At the harmonic transition-state theory on RPBE//rev-vdW-DF2 level, Si2H6* → 2 SiH3* at the Si-terminated tetragonal MoSi2(112) surface covered beforehand by 16.9 F per square nanometre (slab cell with a surface area of 1.24 nm²) (remark: the layer has a lower arrangement that the search missed; the surface itself rearranges; the layer rearranges into a higher form than its reference, and a lower one may exist; may include a further rebuilding of the surface; only an estimate, as no saddle converged) shows a log10 γ (reaction probability per gas-phase collision with the surface, no blocking by the layer, 300 °C) of -39.9.
According to r2SCAN on r2SCAN+rVV10 geometries, a Hf atom (in a molecule with no bond to the surface; bonded to 4 N) of intact adsorbed Hf(NEt2)4 on α-cristobalite SiO2(101) with 2.4 OSiMe3 and 2.4 OH per nm² (coverage 0.61 per nm²) (remark: one of several forms of this termination) has a Hf Bader charge (ground state) of 2.31 e, a QTAIM charge of Hf in the presence of the core hole, including the hole's charge of 2.30 e and an adsorbate Bader electron gain in the core-hole state (overstates charge transfer) of 0.05.
According to HSE06, La on Ca's site in CaF2 (Fm-3m) (net spin 0 μB at charge +1 and 1 μB at charge 0) has a charge-state transition level (0/+1) referenced to the VBM of 8.61 eV and a charge-state transition level (0/+1) under the CBM of 0.84 eV.
At the HSE06 level, a Nb substitutional on In in zincblende indium monophosphide (net magnetization 1 μB (q = +1), 2 μB (q = 0)) (remark: such energies were too low in their lab check) shows a vertical luminescence energy for conduction-band electron capture, initial defect charge +1 of 0.58 eV, an E_abs for electron photoemission to the conduction band from q = 0 (vertical) of 0.87 eV, a vertical emission energy for recombination of a valence band hole with the defect in charge state 0 of 0.48 eV and a vertical optical ionization energy, hole to the valence band, initial charge state +1 of 0.77 eV.
According to harmonic transition-state theory on optB88-vdW//rev-vdW-DF2, CH3CH(CH3)OH(ad) → CH3CH(CH2)OH(ad) + H(ad) on Cp/Ru(0001) (Cp precoverage 1.9 × 10¹⁴ cm⁻²) (slab cell with a surface area of 1.59 nm²) (remark: the same calculation in rev-vdW-DF2 missed its lab check on clean surfaces' barriers; may be too fast, as any rise to the separated fragments isn't counted) has a lg(k_fwd/s⁻¹) at 200 °C of 4.7, a lg(k_fwd/s⁻¹) at 300 °C of 6.0 and a lg(k_fwd/s⁻¹) at 400 °C of 6.9.
At the HSE06 level, a Si-on-C antisite defect complexed with a C vacancy in 4H-carborundum (lowest-energy configuration for each charge state) (remark: its two charges lie on unlike sites or axes; not checked against measurements) shows a (+1/0) charge transition level above the VBM at -1.5% hydrostatic volume change of 1.348 eV, a (+1/0) charge transition level above the VBM at +1.5% hydrostatic volume change of 1.377 eV, a (+1/0) charge transition level above the VBM at -2% biaxial strain in the (001) plane of 1.459 eV, a thermodynamic transition level (+1/0) relative to the valence band maximum, uniaxial stress along [100] giving -1% strain, energetically preferred orientation of 1.289 eV and a thermodynamic transition level (+1/0) relative to the valence band maximum, uniaxial stress along [100] giving +1% strain, energetically preferred orientation of 1.301 eV.
At the RPBE level, H diffusion along the coincident-site Cu(111)/Si3N4(0001) heterointerface (β-Si3N4) (9:1 supercell match, relative rotation 0°, with the strain (-0.3% and -0.3%) applied to Si3N4) (remark: the same calculation in r2SCAN missed its lab check; an idealized interface) shows a relative energy of substitutional H, referenced to the most stable H state there of 0.42 eV and an energy penalty for interstitial occupancy by H relative to its most stable state there of 0.00 eV.
According to HSE06 (partly with r2SCAN force constants) + T-matrix and Boltzmann transport, Mg in an interstitial position in zincblende indium monoarsenide (+2 charge state, excluding phonon scattering by free carriers) (remark: the same calculation in r2SCAN missed its lab check on dopants that give free carriers; the defect's scattering is probably a little low) has a κ_L at room temperature with 1 × 10¹⁷ defects/cm³ of 27.2 W/mK, a lattice thermal conductivity at room temperature for a defect concentration of 1 × 10¹⁸ cm⁻³ of 27.1 W/mK, a lattice heat conductivity for 1 × 10¹⁹ defects per cubic centimeter at room temperature of 25.6 W/mK, a κ_L at room temperature with 1 × 10²⁰ defects/cm³ of 18.9 W/mK and a lattice thermal conductivity (LTC) with 1 × 10^21 defects/cm^3 at room temperature of 9.73 W/mK.